Computed values

compound; space group; method; mean Bader basin volume (Ni) [Å³]; mean Bader basin volume (Co) [Å³]; mean Bader basin volume (Cr) [Å³]; mean Bader basin volume (S) [Å³]
NiCo3Cr8S16; Pmm2; r²SCAN; 13.1; 13.0; 9.5; 22.3